DFT-PBE gives Cs$_{2}$AgInBr$_{5}$Cl [I4mm] (remark: doubtful: it includes the strain energy of another functional's geometry) an energy of mixing ΔE$_{mix}$ (reference states: Cs$_{2}$AgInCl$_{6}$ and Cs$_{2}$AgInBr$_{6}$, both in space group Fm$\bar{3}$m) of 2.128 meV/atom.